First-principles data

Calculations on ThCsBr5 (No. 15) with r2SCAN+rVV10 yield a calculated band gap of 4.01 eV.
With hybrid DFT (HSE06), we obtain for CsEr2Ag3Te5 (Cmcm) (remark: 4f levels left out) a calculated band gap of 1.67 eV.